N_O in low-density a-InGaZnO<sub>4</sub> (5.53 g/cm³), at an O site originally bonded to Ga at 1.85 Å, Zn at 1.87 Å, Zn at 1.97 Å
functional: HSE06
remark: a learned potential made the glass; not checked against measurements, and a related check on crystals missed; the RPA puts such levels lower in energy; one site in one model
E<sub>c</sub> − ε(+/-): 0.45 eV